A C atom (in C4F5; bonded to 2 F and C) of reacted hexafluorobutadiene (split into C4F5 (on Hf and O) and F (on Hf)) on bare monoclinic HfO2(-111) (coverage 0.76 per nm²) was studied in PBEsol ΔSCF on r2SCAN+rVV10 geometries (remark: its lab check passed, but had no case like this; other products may be lower; less sure, as electrons probably drifted into a level that the hole pulls down), where its core-level C 1s binding energy (from the vacuum level of the adsorbate-free surface, calibrated to one measured line) equals 295.47 eV.
antipolar orthorhombic (Pbca) Hf0.5Zr0.5O2 with Sc on 6.25% of the cation sites and compensating vacancies on 1.56% of the O sites (clamped to the polar phase's (001) plane at +3% biaxial strain, in its own lowest orientation, one quasi-random Hf15Zr15Sc2O63 cell) was studied in HSE06 on r2SCAN+rVV10 geometries (remark: not checked against measurements), where its calculated band gap (counting any defect levels) equals 5.14 eV.
I in place of one Si atom 2.5 Å below the Si-terminated tetragonal MoSi2(112) surface was studied in rev-vdW-DF2 (remark: this method missed its lab check on pure metals; metastable, as a structure with a displaced host atom lies lower), where its substitution energy (I taken from gaseous HI minus ½ H2, Si returned to solid Si) equals 3.61 eV and its segregation energy (from the like site 4.4 Å deep, negative if this site is favored) equals 0.03 eV.
Within LAK on r2SCAN geometries, an O atom (bonded to 2 In and 1 Zn; 3.63 Å from the defect) at an O vacancy holding one H (charge +1; as H on metal; the missing O was bonded to 2 In and 1 Zn; nearest metals Zn at 1.9 Å, In at 2.1 Å, In at 2.3 Å, Ga at 3.2 Å and Ga at 3.3 Å) in amorphous InGaZnO4 generated with a cooling rate of 270 K/ps (remark: such values missed their lab check; a learned potential made the glass) is found to have a quadrupole coupling C_Q of ¹⁷O of 3.26 MHz.
A complex of a sulfur substitutional on nitrogen and the fluorine interstitial in wurtzite GaN (charge 0, atom: S with 4 Ga at 2.17 to 2.33 Å and 1 F at 2.34 Å, part of the defect) was studied in r2SCAN ΔSCF (remark: such values missed their lab check, which had only other elements), where its core-level S 2p binding-energy shift (relative to S on N's site at charge +1) equals -0.70 eV, its initial-state part of the S 2p shift (relative to S on N's site at charge +1) equals -0.67 eV and its final-state (screening) part of the S 2p shift (relative to S on N's site at charge +1) equals -0.03 eV.
Within harmonic transition-state theory on r2SCAN+rVV10//rev-vdW-DF2, SiHBr2(ads) → SiBr2(ads) + H(ads) on Si-terminated TaSi2(10-12) (remark: the same calculation in rev-vdW-DF2 missed its lab check on barriers) is found to have a log10 of the forward rate constant in s⁻¹ (200 °C) of 11.2, a log10 of the forward rate constant in s⁻¹ (300 °C) of 11.6, a log10 of the forward rate constant in s⁻¹ (400 °C) of 11.9 and a log10 of the backward rate constant in s⁻¹ (300 °C, per site at unit coverages) of 10.4.
Within r2SCAN+rVV10, the reaction InCl(g) → InCl* (adsorption of a growth species) on 2×2-reconstructed GaP(001) covered with adsorbed hydrogen (one H on each dimer, 1.18 nm² cell) is found to have a shortest bond from the adsorbed In to the surface's P of 2.87 Å, a Hirshfeld charge of the adsorbed In atom of 0.24 e and a Hirshfeld charge of the adsorbed Cl atom of -0.28 e.
The etch step CF3I(g) → CF3 (on 1 O and 1 Ti) + I (on 1 Ti) (CF3I breaking its C-I bond) on clean rutile TiO2(110) surface (1.15 nm² surface cell) was studied in transition-state theory on rev-vdW-DF2//r2SCAN+rVV10 (remark: not checked against measurements; sensitive to the slab's thickness), where its log10 of the rate of crossing the barrier in s⁻¹ (from the gas at 1 Torr, per free site, 25 °C) equals -23.5, its log10 of the rate of crossing the barrier in s⁻¹ (from the gas at 1 Torr, per free site, 250 °C) equals -12.7, its log10 of the rate of crossing the barrier in s⁻¹ (from the gas at 1 Torr, per free site, 600 °C) equals -6.9, its log10 of the rate constant of crossing the barrier in s⁻¹ (from the adsorbed state, 25 °C) equals -19.8, its log10 of the rate constant of crossing the barrier in s⁻¹ (from the adsorbed state, 250 °C) equals -5.9 and its log10 of the rate constant of crossing the barrier in s⁻¹ (from the adsorbed state, 600 °C) equals 1.5.
Within r2SCAN-D4//ωB97X-D3(BJ), the pre-reaction complex of the gas-phase reaction MoO2Br2 + SiH3OH → MoO2(OSiH3)Br + HBr (singlet; second reactant: a molecular model of a lone silanol, in its smallest model; surface modeled: silica) (remark: not checked against measurements) is found to have an enthalpy at 298 K relative to the separated reactants of -26.9 kJ/mol.
The etch step *Al + *OH + HBr(g) → *Al-Br + H2O(g) (HBr turning OH into H2O) on hydroxylated α-Al2O3(1-102), with 4.1 terminal OH and 4.1 bridging OH per nm² (1.22 nm² cell) was studied in rev-vdW-DF2//r2SCAN+rVV10 (remark: not checked against measurements; a better way to the gas may need less; no saddle was found), where its overall barrier (largest rise from any state to a later one, desorption included) equals 1.40 eV.
the Σ51 (551)[1-10] symmetric tilt grain boundary in diamond-cubic Ge was studied in DFT-PBEsol (remark: not checked against measurements), where its grain boundary energy equals 0.348 J/m².
The reaction N-H* + Hf(MeCp)2Me2 → N-Hf(MeCp)Me2* + MeCpH (Hf(MeCp)2Me2 = dimethylbis(methylcyclopentadienyl)hafnium) on amorphous Si3N4 with 4.3 NH2 and 4.3 NH per nm² (2.33 nm² cell) was studied in ωB97M-V//r2SCAN+rVV10 (remark: not checked against measurements; its edge-sharing tetrahedra may be unusually reactive; one patch of a glass that a learned potential made; the slab has a lower form), where its reaction energy (from the separated reactants to the adsorbed products) equals -0.34 eV, its reaction energy (from the separated reactants to the separated products) equals 0.33 eV and its desorption energy of the gaseous product equals 0.67 eV.
An O atom (bonded to 1 Al at 1.87 Å, 2 Hf at 2.06 to 2.15 Å and 1 W at 2.59 Å; bonded to the added Al; 1.7 Å into the monoclinic HfO2(010) from the electrode's outer plane) at Al on W's site (in the electrode's outer plane) in a stack of W(110)–monoclinic HfO2(010)–W(110) junction with O added at an areal density of 5.6 nm⁻² was studied in PBEsol ΔSCF on r2SCAN geometries (remark: atoms' shifts narrowly missed their lab check; one small model of the interface), where its core-level O 1s binding-energy shift (relative to the same atom without the defect) equals -0.05 eV, its initial-state part of the O 1s shift (relative to the same atom without the defect) equals -0.09 eV and its final-state (screening) part of the O 1s shift (relative to the same atom without the defect) equals 0.04 eV.
the gas-phase reaction RuCp2 + H2O → RuCp(OH) + CpH was studied in PBE0-D3(BJ) (remark: not checked against measurements; the saddle lies below the separated products; the barrier from the reactants' complex may be much higher), where its activation enthalpy at 298 K (one step, from separated reactants) equals 206.7 kJ/mol and its activation entropy at 298 K and 1 bar (one step, from separated reactants) equals -122 J/(mol K).
bond scission in adsorbed CH3NCH2 yielding CH3NCH* + H* on the Ni/Si termination of NiSi(010) (Miller indices for b < a < c) was studied in r2SCAN+rVV10//rev-vdW-DF2 (remark: the same calculation in rev-vdW-DF2 missed its lab check), where its activation barrier from the adsorbed reactant equals 1.07 eV and its energy of the transition state relative to the gas-phase reactant equals -1.76 eV.
Cu_4/1T-SnS2 (monolayer) (most stable structure that is 3D or stands on the surface) was studied in r2SCAN+rVV10, where its shortest Cu-Cu distance within the cluster equals 2.31 Å, its shortest distance to a surface S atom equals 2.28 Å, its net Bader charge on the cluster equals 1.18 e, its net Hirshfeld spin moment on the cluster equals 0.0 μB and its adhesion energy against the free cluster frozen in this shape (positive if bound) equals 5.27 eV.
wurtzite-structure AlN containing 16.7 at.% calcium and 16.7 at.% titanium relative to total cations (stress-free, Al32Ca8Ti8N48 SQS supercell, one configuration) was studied in DFT-PBEsol (remark: not checked against measurements), where its lattice constant a equals 3.255 Å and its lattice constant c equals 5.090 Å.
The ligand transfer F* + AlCl3 → Cl* + AlFCl2, which hands Cl to a top Zn atom (originally bonded to 4 F and 1 O) on (10-10) surface of fluorinated wurtzite-type ZnO, 11.9 F atoms/nm² (1.34 nm² surface cell) was studied in ωB97M-V//r2SCAN+rVV10 (remark: not checked against measurements; other bonds change too; the surface is metastable, as it has a lower form), where its reaction energy (from the separated reactants to the separated products) equals -0.76 eV, its reaction energy (from the separated reactants to the adsorbed products, before desorption) equals -3.50 eV and its desorption energy of the gaseous product equals 2.75 eV.
2H-MoSe2 (P63/mmc) containing 2.0×10²¹ cm⁻³ substitutional Ta_Mo defects (12.5% of Mo sites) (layered bulk crystal, periodic neutral dopants, pristine r2SCAN+rVV10 cell, no SOC) was studied in HSE06 on r2SCAN+rVV10 geometries (remark: not checked against measurements; the sampled k-points may miss some valleys), where its Fermi level below the valence band edge (undoped host with as many holes in jellium) equals 0.482 eV.
the gas-phase DEA pathway from B(NH2)2 to the fragment anion NH2⁻ and its neutral counterpart B(NH2) was studied in ωB97M-V//ωB97X-D3(BJ) (remark: not checked against measurements), where its thermochemical threshold energy at 0 K equals 3.14 eV.
Within r2SCAN ΔSCF on r2SCAN+rVV10 geometries, an N atom (in C16H36MgN4; bonded to 2 C and Mg; one of 2 alike) of reacted bis(N,N'-diisopropylacetamidinato)magnesium (turned into C16H36MgN4 (with H2 from the slab, on O)) on silanol-terminated SiO2 (α-cristobalite, (101) face) with 4.9 single ≡Si–OH sites per nm² (surface coverage 0.61 nm⁻²) (remark: its lab check passed, but had no case like this; other products may be lower) is found to have a core-level N 1s binding energy (from the vacuum level of the adsorbate-free surface, calibrated to one measured line) of 404.11 eV.
Within DFT (r2SCAN), interstitial B at the coincidence interface of RuAl(110) with Ta-terminated WC-type TaN(0001) (most stable site, one solute atom per 1.51 nm², matched at 6:10 surface cells, rotated by 24.7°, TaN strained by 1.6% and -0.5%) (remark: an idealized interface, with no sites tried inside the TaN) is found to have a shortest B-Al distance from the solute of 2.08 Å, a shortest B-Ru distance from the solute of 2.13 Å, a shortest B-Ta distance from the solute of 2.27 Å, a Bader charge of the B solute of -1.75 e and a Voronoi volume of the B solute of 9.7 Å³.
Within r2SCAN on r2SCAN+rVV10 geometries, Sc in place of Al paired with Sc in place of Al at the 180° domain wall on (21-30) in wurtzite AlN (an IDB* with a kink every 2½ cells, whose step moves those kinks, charge 0, defect at (0.333, 0.667, 0) and (-0.667, -0.333, 0) of the non-polar parent's cell, one defect per 123 Å² of wall) (remark: not checked against measurements) is found to have a highest overall climb for the wall to pass the defect (easier direction) of 1.597 eV, a highest overall climb for the wall to pass the defect (harder direction) of 1.614 eV and a barrier for the same area of wall without the defect of 1.519 eV.
the aqueous oxidation of the Si-H bond of Si(OSiH3)(SiH3)2-H (a cluster model of silicon's native oxide) by HO2⁻ (3 extra explicit H2O, [etchant] = 1 M, multistep oxidation pathway) was studied in PBE0-D3(BJ)/SMD//B3LYP-D4 (remark: this method missed its lab check; no saddle was found, so a constrained structure stands in for it), where its Gibbs energy of the first transition state relative to the separated reactants (Si-O forms, 25 °C) equals 28.5 kJ/mol.